Computed values

Σ53 (6-41)[11-2] symmetric tilt grain boundary in fcc Rh / r2SCAN / shortest Rh-Rh distance 2.45 Å